Within r2SCAN molecular dynamics, one impact of a neutral 14 eV Ar atom on (0001)-oriented graphite (snapshot at maximum force on the projectile, 60° off normal, 0 K slab, initial line of flight 1.74 and 1.03 Å from two outermost-layer C atoms) (remark: one trajectory, not a mean) is found to have an instantaneous force on the projectile of 7.1 eV/Å, a projectile distance to the closest carbon atom of 2.24 Å, an instantaneous penetration depth of the projectile from the topmost host atom (negative above it) of -1.97 Å and a projectile kinetic energy of 10.59 eV. Within rev-vdW-DF2//r2SCAN+rVV10, the reaction RuCl2(PMe3)2* → RuCl2(PMe3)2(g) at the added Ru atom (originally bonded to 3 Ru) on adatom-bearing Ru(0001) (cell area 1.57 nm²) (remark: not checked against measurements; a state may be metastable; its electronic state is in doubt) is found to have a desorption energy of the volatile etch product of 3.65 eV. The point defect Ta_{Al} in cubic AlP (neutral charge state, spin magnetic moment 2 μ_B) was studied in r2SCAN, where its Ta displacement from the ideal lattice site equals 0.00 Å. Within ωB97M-V//ωB97X-D3(BJ), gaseous Ti(NCO)(OMe)2 (name: (isocyanato)dimethoxotitanium) (remark: not checked against measurements; a ground state's spin is unsure) is found to have an adiabatic electron affinity of 0.73 eV. A surface Ta atom (bonded to 5 N, and to F of the adsorbate; 0.5 Å below the adsorbate-free surface's top heavy atom) beside reacted HF (split into F (on Ta) and H (on Ta)) on clean cubic TaN(100) in a distorted geometry (surface coverage 0.65 nm⁻²) was studied in r2SCAN ΔSCF on r2SCAN+rVV10 geometries (remark: its lab check passed, but had no case like this; the thin slab distorts; the surface is metastable, as it has a lower form; the slab is probably too thin, so it may be 0.4 eV off; other products may be lower), where its ΔE_B(Ta 4f7/2) relative to the substrate line equals 0.33 eV, its ΔBE_initial(Ta 4f7/2) vs. substrate peak equals 0.14 eV and its final-state contribution to the Ta 4f7/2 core-level shift relative to the substrate peak equals 0.19 eV. P on O's site in α-quartz SiO2 (P3221) (charge 0, spin 1/2, about C1 symmetry, nucleus: O with 2 Si at 1.61 to 1.62 Å, 3.01 Å from the atom with the most spin) was studied in HSE06, where its PAW-sphere p spin population of the atom equals 0.013 electrons. Within PBE0-D3(BJ)//ωB97X-D3(BJ), the gas-phase dissociative ionization e⁻ + PhOMe → OPh⁺ + CH3 + 2 e⁻ (parent molecule: anisole) is found to have a thermochemical onset at 0 K of 11.35 eV. the gas-phase dissociative ionization e⁻ + SnCl(OH)3 → SnCl(OH)2 + OH⁺ + 2 e⁻ was studied in ωB97M-V//ωB97X-D3(BJ) (remark: not checked against measurements), where its thermochemical onset at 0 K equals 16.66 eV. Within r2SCAN, ZrO2 in the polar orthorhombic phase (space group Pca2_1, No. 29) with uncompensated V_O on 3.12% of O sites (Zr32O62 supercell, 0% biaxial strain in the (111) film plane) (remark: not checked against measurements) is found to have a theoretical VBM–CBM gap (counting any defect levels) of 1.58 eV. Within r2SCAN, the point defect Cr_{Zr} in m-ZrO2 (lowest formation energy configuration for each q) (remark: not checked against measurements) is found to have an Ω_rel for q = -1 with E_F at the valence-band maximum of -2.0 Å^3 and a relaxation volume for q = -1, E_F at the CBM of -2.1 Å^3. the surface reaction SiI2N(C(CH3)(NCH(CH3)2))(CH(CH3)2)(ads) → SiIN(C(CH3)(NCH(CH3)2))(CH(CH3)2)(ads) + I(ads) on CoSi2(111) (Si termination) was studied in RPBE//rev-vdW-DF2, where its E_TS − E_IS, with the adsorbed reactant as initial state equals 0.06 eV. Within LC-ωPBE-D3(BJ)/SMD//B3LYP-D4, the aqueous reaction of water with Si(NH2)3-NH2 (a model cluster for silicon nitride) that breaks the Si–N bond with the help of H2PO4⁻ (1 M etchant, 3 more waters treated explicitly, associative channel) (remark: this method missed its lab check; ωB97M-V's Si-N barriers are far below those from measured etch rates) is found to have a ΔG‡ at 25 °C (maximum rise in G from the reactants or any prior on- or off-path minimum) of 75.4 kJ mol⁻¹ and a per-bond log10 TST rate (rate in s⁻¹) for 1 M etchant at T = 25 °C of -0.4. The reaction Mo(CO)6 → Mo(CO)5* + CO at a full inhibitor layer of butylamine (bound by BuNH2 → C4H11N*; 1.7 per nm²) on amorphous Si3N4 surface with 4.3 NH2 nm⁻² and 4.3 NH nm⁻² (supercell area of 1.16 nm²) was studied in ωB97M-V//r2SCAN+rVV10 (remark: not checked against measurements; its edge-sharing tetrahedra may be unusually reactive; one patch of a glass that a learned potential made; the reference layer relaxed to a lower form; the slab has a lower form), where its TS energy relative to separated reactants equals 0.45 eV, its reaction barrier from the adsorbed state equals 1.11 eV, its ΔE_TS, inhibited minus uninhibited surface, each at its best site equals -0.12 eV, its energy of the adsorbed products relative to the separated reactants equals -0.41 eV and its reaction energy from the separated reactants to the separated products equals -0.15 eV. The point defect La_{Ga} in GaP (electrically neutral) was studied in r2SCAN + T-matrix (remark: not checked against measurements; rough, as an atom is too loosely held to be harmonic), where its ν_res for phonon scattering equals 1.0 THz. Pca2_1 HfO2:(Y,Ti) with 6.25% Y and 3.12% Ti on the cation sublattice and 1.56% charge-compensating V_O on the O sublattice (stress-free, Hf29Y2TiO63 SQS supercell, one configuration) was studied in r2SCAN (remark: not checked against measurements), where its a-axis lattice parameter equals 5.246 Å, its b equals 5.052 Å and its c-axis lattice constant equals 5.084 Å. An O atom (bonded to 3 In; to 4 In without the defect; 2.72 Å from the defect) at interstitial H (charge +1; as a hydroxyl; nearest metals Zn at 2.5 Å, In at 2.7 Å, Zn at 2.7 Å, In at 2.8 Å and Zn at 2.8 Å) in amorphous In-Ga-Zn-O (In:Ga:Zn = 3:1:1) was studied in HSE06 on r2SCAN geometries (remark: such values missed their lab check; a learned potential made the glass), where its oxygen-17 quadrupolar coupling C_Q equals 4.57 MHz. Within B2GP-PLYP-D3(BJ)//ωB97X-D3(BJ), the gas-phase dissociative ionization e⁻ + SiI(OMe)2 → Si(OMe)2⁺ + I + 2 e⁻ (remark: not checked against measurements) is found to have a thermochemical onset at 0 K of 9.78 eV. Mg-doped antipolar orthorhombic Pbca HfO2 with 3.12% Mg on the cation sites and 1.56% charge-compensating O vacancies on the O sites (film constrained in plane to the (111) net of the polar phase, biaxially strained by +2%, own lowest-energy orientation, alloy modeled by one Hf31MgO63 SQS) was studied in PBEsol (remark: not checked against measurements), where its shortest pseudocubic lattice parameter equals 5.047 Å, its intermediate pseudocubic lattice parameter equals 5.088 Å and its longest edge of the pseudocubic cell equals 5.266 Å. Within TASK on r2SCAN geometries, β-Ga2O3 (space group C2/m) doped with 3.2×10²¹ cm⁻³ Sn (8.33% substitution on the Ga sublattice) (neutral dopants periodically arranged on C_s sites with 6-fold oxygen coordination, undoped lattice constants from r2SCAN, SOC omitted) (remark: the same calculation in HSE06 missed its lab check) is found to have a theoretical E_g(charged) − E_g(neutral) for the undoped host with as many extra electrons in jellium of -0.112 eV, a blue shift of the absorption edge of the undoped host at the same electron concentration in jellium of 1.733 eV, a conductivity effective mass of the undoped host with an equal electron concentration in jellium of 0.593 mₑ and an unscreened plasma frequency of the undoped host with the same number of electrons in a jellium background of 2.72 eV. One NO molecule in amorphous Si40C44H60 (SiC:H, [H] = 42 at.%) was studied in PBE0-D3(BJ) on r2SCAN+rVV10 geometries (remark: not checked against measurements; the glass is a bond-switching model; the search can miss sites where the gas takes an electron or reacts; for the intact gas, which may also react with the glass; in some cells the gas is partly an ion, which semilocal DFT favours, or the barrier is only a lower bound for its path, or a lower path may be missing, or what the saddle joins is unconfirmed, or the top is approximate, as no saddle converged), where its overall permeation barrier along the optimal minimum-energy path (MEP) through the glass, referenced to the isolated gas species (5-cell median) equals 1.40 eV and its energy barrier for diffusion along the easiest path through the glass (highest point minus lowest-energy site, median of 5 supercells) equals 1.51 eV. Within HSE06, a Zr atom (bonded to 5 O at 2.05 to 2.42 Å; 2.4 Å from the defect's centre; 2.0 Å into the amorphous ZrO2 from the interface) at an O vacancy (charge +1; spin moment 1 μB; 3.1 Å into the amorphous ZrO2 from the interface) in a stack of amorphous ZrO2 on amorphous Al2O3 (remark: one small model of the interface; includes a wider rearrangement of the stack) is found to have a ground-state IAO charge of Zr of 1.38 e. Within r2SCAN+rVV10, one NH3 molecule in non-crystalline SiCN hydrogenated to 21 at.% H (cell formula Si46N32C26H28) (transition state for passage through the bottleneck of one cell (ring of 11 Si, 5 C and 6 N), centred 1.79 Å from the nearest atom of the undeformed glass, tightest contact H to N at 1.85 Å) (remark: the glass is a bond-switching model; for the intact gas, which may also react with the glass) is found to have an ω_harm of the guest (highest mode, fixed host) of 3500 cm⁻¹, a 2nd highest harmonic frequency of the guest (host atoms fixed) of 3470 cm⁻¹, a 3rd highest harmonic normal-mode frequency of the gas species with the glass network fixed of 3380 cm⁻¹, a harmonic wavenumber ν̃ of the 4th highest guest mode in a rigid glass matrix of 1680 cm⁻¹, a harmonic wavenumber ν̃ of the 5th highest guest mode in a rigid glass matrix of 1640 cm⁻¹ and a harmonic wavenumber ν̃ of the 6th highest guest mode in a rigid glass matrix of 1140 cm⁻¹. the gas-phase reaction MoHF5 → MoF5 + H was studied in a collision-limit estimate on PBE0-D3(BJ) (remark: not checked against measurements), where its common logarithm of an upper bound on the high-pressure-limit rate constant in s⁻¹ at 200 °C equals 4.6, its common logarithm of an upper bound on the high-pressure-limit rate constant in s⁻¹ at 300 °C equals 6.8 and its common logarithm of an upper bound on the high-pressure-limit rate constant in s⁻¹ at 400 °C equals 8.3. Within CCSD(T)//ωB97X-D3(BJ), the gas-phase ion-pair formation e⁻ + SnEtCl2 → SnEtCl⁺ + Cl⁻ + e⁻ (remark: not checked against measurements) is found to have a thermochemical onset at 0 K of 7.23 eV. Within r2SCAN+rVV10, POCl3 adsorbed on bare Cu(111) (coverage 1.14 per nm², reacted: split into POCl2 (on Cu) and Cl (on Cu), 1 P-Cl bond opened) (remark: this method missed its lab check; other products may be lower) is found to have an E_ads for reactive adsorption from the gas phase (negative if exothermic) of -2.56 eV. layered hexagonal AlN doped with 50 cat% Ga, held flat (stress-free, Al24Ga24N48 SQS supercell, one configuration) was studied in r2SCAN+rVV10, where its average Bader charge per Al atom equals 2.52 e, its average Bader charge per Ga atom equals 1.72 e and its average Bader charge per N atom equals -2.12 e. the reaction Si(OH)3-OGa(OH)2(H2O) + H2O assisted by H3PO4 (aqueous Si–O cleavage, Ga silicate cluster model) (1 M etchant, 3 more waters treated explicitly, associative channel) was studied in r2SCAN-D4/SMD//B3LYP-D4 (remark: this method missed its lab check; includes the metal's uptake of water; the metal may hold too few waters; forms with a further bridge, which can be much lower, were left out), where its Gibbs free energy of association of the separated reactants into the reactant complex at 25 °C equals -34.5 kJ mol⁻¹, its free energy of intermediate 1 (adduct) at 25 °C with respect to the separated reactants equals 31.2 kJ mol⁻¹, its ΔG(TS2, 2 H transfers) vs. separated reactants at 25 °C equals 32.1 kJ mol⁻¹, its Gibbs free energy of the second intermediate (adduct) relative to the separated reactants at 25 °C equals 33.1 kJ mol⁻¹, its Gibbs free energy change at 25 °C from the separated reactants to the third transition state (2 H transfers) equals 31.5 kJ mol⁻¹ and its relative free energy ΔG of the adduct INT3 at 25 °C with the separated reactants as reference equals 34.2 kJ mol⁻¹. an isolated neutral Li–Be atom pair (lowest-energy state found, classical scattering from the repulsive branch, as a function of c.m. collision energy) was studied in scalar-relativistic MP2 (remark: not checked against measurements), where its elastic momentum-transfer cross section Q_m at 100 eV equals 0.689 Å², its elastic momentum-transfer cross section Q_m at 300 eV equals 0.269 Å² and its elastic momentum-transfer cross section Q_m at 1000 eV equals 0.0692 Å². wurtzite Al0.75Sc0.25N doped with 2.08% Y on the cation sites (σ = 0, monodomain, single SQS configuration, Al35Sc12YN48) was studied in r2SCAN+rVV10 (remark: this method missed its lab check), where its piezoelectric strain constant d33 equals 15.1 pm/V, its piezoelectric strain constant d31 equals -5.7 pm/V, its piezoelectric strain constant d15 equals -2.9 pm/V and its d33,f of a substrate-clamped film along the c axis equals 9.09 pm/V. Within B2GP-PLYP-D3(BJ)//ωB97X-D3(BJ), the gas-phase dissociative electron attachment e⁻ + GeMe3(OMe) → GeMe2(OMe)⁻ + CH3 (remark: not checked against measurements) is found to have a thermochemical onset at 0 K of 1.89 eV. The reaction AsH3(g) → AsH2* + H* (dissociative adsorption) at two atoms of one trimer (bare As and bare As) on clean GaAs(111)B-2×2 (1.66 nm² cell) was studied in transition-state theory on HSE06-D3(BJ)//r2SCAN+rVV10 (remark: r2SCAN+rVV10 missed its lab check on barriers), where its common logarithm of the barrier-crossing frequency per free site, in s⁻¹, from the gas at 1 Torr and 400 °C equals -9.5, its common logarithm of the barrier-crossing frequency per free site, in s⁻¹, from the gas at 1 Torr and 550 °C equals -7.2, its common logarithm of the barrier-crossing frequency per free site, in s⁻¹, from the gas at 1 Torr and 700 °C equals -5.5, its log10[k(400 °C)/s⁻¹], starting from the adsorbed state equals -3.0, its log10[k(550 °C)/s⁻¹], starting from the adsorbed state equals -0.2 and its log10[k(700 °C)/s⁻¹], starting from the adsorbed state equals 1.7. CH2CH(O)CH2NC adsorbed on Ni-terminated δ-Ni2Si(100) (axes b < a < c) was studied in r2SCAN+rVV10//rev-vdW-DF2 (remark: the same calculation in rev-vdW-DF2 missed its lab check), where its formation energy relative to CH4(g), NH3(g), H2O(g) and H2(g) equals 5.17 eV.